First-principles data

GW (G₀W₀@r2SCAN) predicts that As1 Cd1 In3 Te4 in No. 1 (start: r²SCAN) has a computed bandgap of 1.5 eV.
HSEsol gives Ge38 I8 N1 Sb7 in No. 146 a computed bandgap of 1.4 eV.
HSE06 hybrid DFT gives Mo1 Se1 Te1 in No. 164 a computed bandgap of 0.9 eV.
r2SCAN meta-GGA predicts that Fe2 Mn1 Sn3 in No. 65 has a computed bandgap of 0.0 eV.
r2SCAN+rVV10 predicts that Al2 Se6 Zn3 in No. 146 has a computed bandgap of 2.4 eV.
HSE06 hybrid DFT gives Ge1 O6 Ti2 in No. 72 a computed bandgap of 5.6 eV.
r2SCAN meta-GGA predicts that Cu2 Ge1 Se4 Sr1 in No. 152 has a computed bandgap of 0.8 eV.
HSE06 hybrid DFT predicts that GeSb2Se4 in R-3m has a computed bandgap of 0.5 eV.